NiAgAl₂ in P4/mmm, tetragonal, neutral Ni-on-Al antisite defect (Ni_Al), 32 atoms/cell by LDA -> near-Fermi-level density of states (DOS, window half-width ≈ 0.4 eV) 0.332 states/eV per atom
SrMg3Ag2 in P6/mmm, neutral Ag interstitial, 36-atom cell by HSE12 -> near-Fermi-level density of states (DOS, window half-width ≈ 0.4 eV) 0.412 states/eV per atom
LaNi2Al3 in P6/mmm by OFR2 -> near-Fermi-level density of states (DOS, window half-width ≈ 0.4 eV) 0.648 states/eV per atom
ZrIr₇ in Fm-3m, cubic by HSE06 -> near-Fermi-level density of states (DOS, window half-width ≈ 0.4 eV) 0.534 states/eV per atom
Zr₄GaC₂ in Cmcm, orthorhombic by HSE06 -> near-Fermi-level density of states (DOS, window half-width ≈ 0.4 eV) 0.377 states/eV per atom
Pt₇Cu in Fm-3m, cubic by HSE12 -> near-Fermi-level density of states (DOS, window half-width ≈ 0.4 eV) 0.766 states/eV per atom
famatinite-type Cu₃AsSe₄, Fe dopant on an As site (Fe_As), 1/4 substitution by r2SCAN -> near-Fermi-level density of states (DOS, window half-width ≈ 0.4 eV) 0.424 states/eV per atom, near-EF spin polarization 10.13 %, total spin moment per cell 3.269 Bohr magnetons, largest on-site spin moment 3.452 Bohr magnetons
ScTiO in P4/nmm, tetragonal, neutral Sc-site vacancy (V_Sc), 24 atoms/cell by r2SCAN -> near-Fermi-level density of states (DOS, window half-width ≈ 0.4 eV) 0.641 states/eV per atom
Mg₂Au₃Ag₃ in Immm, orthorhombic, Ni dopant on an Au site (Ni_Au) (14-fold site), 1/12 substitution by LDA -> near-Fermi-level density of states (DOS, window half-width ≈ 0.4 eV) 0.302 states/eV per atom
Zr₃AlN in Cmcm, orthorhombic by r2SCAN -> near-Fermi-level density of states (DOS, window half-width ≈ 0.4 eV) 0.547 states/eV per atom
CaVB4 in P6/mmm, Ti substituting for V, 1 in 4 by r2SCAN -> near-Fermi-level density of states (DOS, window half-width ≈ 0.4 eV) 0.318 states/eV per atom
LaPdCd in P31m, neutral Cd-on-La antisite, 27-atom cell by r2SCAN -> near-Fermi-level density of states (DOS, window half-width ≈ 0.4 eV) 0.650 states/eV per atom
NbSnS₂Se₂ in P-3m1, trigonal by r²SCAN+D3(BJ)+SOC -> near-Fermi-level density of states (DOS, window half-width ≈ 0.4 eV) 0.302 states/eV per atom
Sr₂Pt₄GaAl₃ in C222, orthorhombic by HSE06 -> near-Fermi-level density of states (DOS, window half-width ≈ 0.4 eV) 0.385 states/eV per atom
Y₂Rh₃Au in R-3m, rhombohedral by SG4 -> near-Fermi-level density of states (DOS, window half-width ≈ 0.4 eV) 0.817 states/eV per atom
La2TiRh4Si3 in C222, Pb substituting for Si (4-fold site), 1 in 9 by r²SCAN+SOC -> near-Fermi-level density of states (DOS, window half-width ≈ 0.4 eV) 0.644 states/eV per atom
CdI2-type titanium ditelluride by vdW-DF-cx -> near-Fermi-level density of states (DOS, window half-width ≈ 0.4 eV) 0.531 states/eV per atom
HfZrNb₂S₈ in C2/m, monoclinic, neutral Nb-on-S antisite defect (Nb_S) (site 4 of 4), 24 atoms/cell by r²SCAN+D3(BJ) -> near-Fermi-level density of states (DOS, window half-width ≈ 0.4 eV) 0.379 states/eV per atom
Nb4NiInC2 in P-6m2 by r²SCAN+rVV10 -> near-Fermi-level density of states (DOS, window half-width ≈ 0.4 eV) 0.470 states/eV per atom
Pd5In in R32, Au substituting for Pd (next to 2 In and 10 Pd), 1 in 20 by r2SCAN (remark: doubtful) -> near-Fermi-level density of states (DOS, window half-width ≈ 0.4 eV) 0.753 states/eV per atom
ZrTiSn in P31m, neutral Ti vacancy, 27-atom cell by HSE06 -> near-Fermi-level density of states (DOS, window half-width ≈ 0.4 eV) 0.599 states/eV per atom
V3PtN in Pm-3m by r2SCAN -> near-Fermi-level density of states (DOS, window half-width ≈ 0.4 eV) 0.908 states/eV per atom
MoN in P63/mmc, Cl substituting for N, 6.25% Cl by PBEsol -> near-Fermi-level density of states (DOS, window half-width ≈ 0.4 eV) 0.469 states/eV per atom
YCu₃Ga₂ in P6₃/mmc, hexagonal by mBEEF -> near-Fermi-level density of states (DOS, window half-width ≈ 0.4 eV) 0.410 states/eV per atom